Ti4MoIr3 in I4/mmm, #139 | DFT-r2SCAN | computed electronic band gap: 0.00 eV
Cr2Rh5, (001) film, about 10 Å thick ({11-23} on the underlying hexagonal axes), with Ni for the outermost Rh | DFT-PBEsol | computed electronic band gap: 0.00 eV